First-principles data

We ran HSE on Fe on Mg's site in MgO (Fm-3m) (charge +1, 5 unpaired electrons) and found that its interatomic separation r(Fe-O) for the 6 O atoms closest to Fe is 2.05 Å and its spring constant along the Fe–O axis for each of the 6 nearest O atoms is 2.2 eV/Å².

When a Feᵢ center in rhombohedral indium gallium zinc oxide (R3m) (ordered model, charge +3, 5 unpaired electrons) is calculated with r²SCAN, the interatomic separation r(Fe-O) for the 3 O atoms closest to Fe is 1.99 Å, the spring constant along the Fe–O axis for each of the 3 nearest O atoms is 4.6 eV/Å², the Fe–O distance (4th nearest O atom) is 2.19 Å, the spring constant along the line from iron to the 4th closest oxygen atom is -0.3 eV/Å², the 5th to 6th shortest Fe–O interatomic distance is 2.21 Å and the bond-stretching force constant k between Fe and its 5th through 6th closest O atoms is -0.5 eV/Å².

We ran r²SCAN on Fe on Ga's site in beta-Ga2O3 (C2/m) (octahedral Ga site, neutral, 5 unpaired electrons) and found that its 5th to 6th shortest Fe–O interatomic distance is 2.14 Å and its bond-stretching force constant k between Fe and its 5th through 6th closest O atoms is 1.0 eV/Å².

We ran HSE on a Fe_Hf center in m-hafnium dioxide (charge -1, 5 unpaired electrons) and found that its Fe–O distance (4th nearest O atom) is 2.15 Å, its spring constant along the line from iron to the 4th closest oxygen atom is -0.6 eV/Å², its Fe–O distance (5th nearest O atom) is 2.19 Å, its spring constant along the line from iron to the 5th closest oxygen atom is -0.9 eV/Å², its Fe–O distance (6th nearest O atom) is 2.28 Å and its spring constant along the line from iron to the 6th closest oxygen atom is -2.4 eV/Å².